We ran r²SCAN on monoclinic Cr2FeS3Se (#8) and found that its average atomic basin volume of iron from Bader analysis is 10.9 Å3, its average atomic basin volume of chromium from Bader analysis is 9.7 Å3, its average atomic basin volume of selenium from Bader analysis is 24.7 Å3 and its average atomic basin volume of sulfur from Bader analysis is 22.8 Å3.

When tetragonal ordered FeGa0.5Al0.5 (#123) is calculated with r²SCAN, the average atomic basin volume of iron from Bader analysis is 13.9 Å3, the average atomic basin volume of gallium from Bader analysis is 14.8 Å3 and the average atomic basin volume of aluminum from Bader analysis is 8.6 Å3.

We ran r²SCAN on hexagonal TiTa3Se6 (titanium tantalum selenide) (#182) and found that its average atomic basin volume of titanium from Bader analysis is 10.9 Å3, its average atomic basin volume of tantalum from Bader analysis is 14.7 Å3 and its average atomic basin volume of selenium from Bader analysis is 25.1 Å3.

We ran r²SCAN on rhombohedral VRh4Ge2 (vanadium rhodium germanide) (#166) and found that its average atomic basin volume of vanadium from Bader analysis is 8.8 Å3, its average atomic basin volume of rhodium from Bader analysis is 17.0 Å3 and its average atomic basin volume of germanium from Bader analysis is 12.9 Å3.

When Cs3AcNp2Te6 (C2/m) is calculated with r2SCAN+rVV10, the average atomic basin volume of cesium from Bader analysis is 41.1 Å3, the average atomic basin volume of actinium from Bader analysis is 27.7 Å3, the average atomic basin volume of neptunium from Bader analysis is 24.6 Å3 and the average atomic basin volume of tellurium from Bader analysis is 51.6 Å3.

We ran r2SCAN+rVV10 on orthorhombic KAuNpS3 (potassium gold neptunium sulfide) (#63) and found that its average atomic basin volume of potassium from Bader analysis is 20.7 Å3, its average atomic basin volume of gold from Bader analysis is 22.5 Å3, its average atomic basin volume of neptunium from Bader analysis is 18.7 Å3 and its average atomic basin volume of sulfur from Bader analysis is 27.8 Å3.

We ran r²SCAN on rhombohedral Na4Sc3RuO8 (sodium scandium ruthenium oxide) (#166) and found that its average atomic basin volume of sodium from Bader analysis is 7.7 Å3, its average atomic basin volume of scandium from Bader analysis is 8.3 Å3, its average atomic basin volume of ruthenium from Bader analysis is 12.8 Å3 and its average atomic basin volume of oxygen from Bader analysis is 14.2 Å3.

When trigonal Ag2NpBr6 (silver neptunium bromide) (#162) is calculated with r2SCAN+rVV10, the average atomic basin volume of silver from Bader analysis is 19.5 Å3, the average atomic basin volume of neptunium from Bader analysis is 19.4 Å3 and the average atomic basin volume of bromine from Bader analysis is 34.2 Å3.